Computed values

formula  symmetry  case  method  remark  formation energy [eV/atom]  experimental value
Zn₅CdSe₃Te₃  P3m1  -  DFT-PBEsol  -  -0.48  -
Ga₅CoY  P4/mmm  -  DFT (r2SCAN)  doubtful: it includes the strain energy of another functional's geometry  -0.46  -
NbWS₃Se  Cm  -  DFT (LDA)  doubtful: it includes the strain energy of another functional's geometry  -1.16  -
ZrCd2  I4/mmm  -  SCAN  doubtful: it includes the strain energy of another functional's geometry  -0.19  -
In₈Cr₄Zr  Fmm2  -  DFT-PBE  -  0.25  -
Ga₃PAs₂  I4̄m2  -  MACE-MPA-0 (machine-learned potential)  -  -0.37  -
ordered Hf₀.₅Ti₀.₅Se₃  -  2D sheet  MACE-MPA-0 (machine-learned potential)  -  -0.92  -
cubic FeVSb  -  -  DFT-PBE  -  -0.19  -
AsCu₃  Pm3̄m  -  r2SCAN+SOC  -  0.04  AsCu3 (phase not stated): formation enthalpy = -11.7 kJ/mol (298 K)
CsGeI₂Br  C2  -  DFT-PBE  -  -0.98  -
V₂Se₅  I4/mmm  -  DFT (LDA)  doubtful: it includes the strain energy of another functional's geometry  -0.10  -
ordered Mg₀.₂₅Zn₀.₇₅O  Pm3̄m  -  DFT-PBE  -  -1.65  -
Sn₂Ru₂Ho  I4/mmm  -  DFT (r2SCAN)  doubtful: it includes the strain energy of another functional's geometry  -0.29  -
KFeZr2O6  P4/mmm  -  DFT-PBEsol  -  -2.23  -
SbP  -  2D sheet  DFT (LDA)  -  0.23  -
Ta₂O₅  Pmm2  -  revTPSS  doubtful: it includes the strain energy of another functional's geometry  -2.71  Ta2O5 (phase not stated): formation enthalpy = -2100 kJ/mol, or -3.1 eV/atom (298 K)
SnNiCoSm₆  Immm  -  DFT-PBE  -  -0.31  -
ordered SrTi₀.₅Zr₀.₅O₃  P4mm  -  MACE-MPA-0 (machine-learned potential)  -  -3.32  -
ZrSiO4  P-4m2  -  DFT-PBE  -  -2.56  ZrSiO4 (zircon, I41/amd): formation enthalpy = -2034.2 kJ/mol (298 K)
ordered PbS₀.₂₅Se₀.₂₅Te₀.₅  Pm  -  DFT (LDA)  doubtful: it includes the strain energy of another functional's geometry  -0.36  -
Cd₃SSe₂  Imm2  -  PET-MAD-S 1.6 (machine-learned potential)  -  -0.78  -
CsCl-type RuSi  -  -  DFT-PBE  -  -0.63  RuSi (phase not stated): formation enthalpy = -84.5 kJ/mol, or -0.438 eV/atom (298 K)
TlCl  Cmcm  -  PET-MAD-S 1.6 (machine-learned potential)  -  -1.20  TlCl (Pm-3m): formation enthalpy = -204.1 kJ/mol (298 K)
AlPbLi₂  P4/mmm  -  PBE+D3  -  -0.19  -
GaLu₅Y₂N₈  P4/mmm  -  DFT-PBE  doubtful: it includes the strain energy of another functional's geometry  -1.47  -
ordered Sn₀.₅Ge₁.₅SiN₄  Pm  -  PET-OMAD-S (machine-learned potential)  -  -0.43  -
RuHfSr₂O₆  I4/m  -  DFT-PBEsol  -  -2.68  -
Sn₈AuPd  C222  -  DFT-PBEsol  -  -0.21  -
Cs3NbO8  I-42m  -  DFT (LDA)  doubtful: it includes the strain energy of another functional's geometry  -1.66  -
Sr5Co2RuO10  I4/mmm  -  PBE+U  -  -2.25  -
ordered Ge₀.₅Sn₀.₅S₀.₅Se₀.₅  P4/mmm  -  DFT (LDA)  -  -0.32  -
Pb2ZrTiO6  P4mm  -  DFT-PBEsol  -  -2.49  -